cubic TiW3 (110) [No. 225], film 11.1 angstroms in thickness; r2SCAN+SOC (remark: doubtful: it includes the strain energy of another functional's geometry); surface energy: 3.1 J/m²
monoclinic Ca4MgSn3 [No. 15], neutral magnesium monovacancy, 32-atom simulation cell, with respect to the elemental phases; PBEsol; formation energy: 1.8 eV
cubic AgCu3In4Mg4Zr4 [No. 215]; r2SCAN; volume: 19 Å³ per atom
tetragonal ordered Hg0.2Zn0.8S [No. 82]; TM; calculated widest gap near the Fermi level: 1.570 eV; calculated gap between filled and empty levels: 1.570 eV
tetragonal CmCdO2 [No. 123]; PBEsol; net magnetic moment: 1.7 μB per atom
orthorhombic Nb3ScTa5 [No. 44]; r2SCAN+D3(BJ)+SOC; density of states within about 0.4 eV of the Fermi level: 1.308 states/eV per atom
tetragonal AlCoIrPt (110) [No. 99], film 5.9 angstroms in thickness; PBEsol; surface energy: 2.4 J/m²
hexagonal Bi5La3Mg [No. 193], manganese-for-magnesium substitution, substituted fraction x = 1/4; PBEsol; density of states within about 0.4 eV of the Fermi level: 0.532 states/eV per atom; spin polarisation near the Fermi level: 7.27 %; net spin moment of the cell: 2.986 μB; largest spin moment on one atom: 3.603 μB
AgMgSr6, film with its surfaces parallel to the (100) planes, t_film ≈ 9 Å, surface ∥ parent {110}_tet, In replacing the outermost Mg; BEEF-vdW (remark: doubtful); density of states within about 0.2 eV of the Fermi level: 1.321 states/eV per atom
orthorhombic AsCrPd (001) [No. 62], film 15.1 angstroms in thickness; PBEsol (remark: doubtful: the result may have an error that comes from the set-up or the analysis); largest spin moment on one atom: 3.118 μB
monoclinic silicon(IV) oxide (SiO2) [No. 14], (001) surface, film 4.1 angstroms in thickness; AM05 (remark: doubtful: it includes the strain energy of another functional's geometry); surface energy: 0.6 J/m² [expt.: SiO2 (phase not stated): mean surface energy = 0.2577 J/m² (powder, filler surface in air, sum of dispersion and polar components, gravimetric wetting measurement)]
tetragonal AgAu2Nb (110) [No. 123], film 8.1 angstroms in thickness; rMS-RPBEl; work function: 4.3 eV
monoclinic La3RuTe [No. 12]; r2SCAN; formation energy: -0.9 eV per atom
GdPdBi, (110) film, about 12 Å thick, with Y for the outermost Gd; HSE06; net magnetic moment: 1.4 μB per atom
rhombohedral Al2CuNi [No. 160]; r2SCAN+rVV10; formation energy: -0.1 eV per atom
triclinic IrPdTa10 [No. 2]; PBEsol; bulk modulus: 228 GPa
orthorhombic ordered Zr0.5Ti0.5Ge0.5Si1.5 [No. 20]; r2SCAN+rVV10; density of states within about 0.4 eV of the Fermi level: 0.353 states/eV per atom
orthorhombic BO2SeY (100) [No. 36], film 11.2 angstroms in thickness; TASK; ionization potential: 5.3 eV
hexagonal CoMn3 (0001) [No. 194], film 7.8 angstroms in thickness; HSE06 (remark: doubtful: it includes the strain energy of another functional's geometry); surface energy: 2.9 J/m²
tetragonal Ag2La5Sn [No. 140], neutral tin monovacancy, 32-atom simulation cell, with respect to the elemental phases; mBEEF (remark: doubtful: it includes the strain energy of another functional's geometry); formation energy: 3.0 eV
orthorhombic MoV6W5 (001) [No. 71], film 12.9 angstroms in thickness; HSE06 (remark: doubtful: it includes the strain energy of another functional's geometry); surface energy: 3.3 J/m²
Sn3Si4C3 [P1], neutral O interstitial, 30-atom cell; PBEsol+D3(BJ); density of states within about 0.4 eV of the Fermi level: 0.173 states/eV per atom
monoclinic Cl6Mg2Mn [No. 12], atomically thin sheet, layer number N = 1; HSE06; calculated band gap: 5.0 eV
tetragonal CdFrP [No. 129]; mBEEF; mean electron effective mass: 0.14 electron masses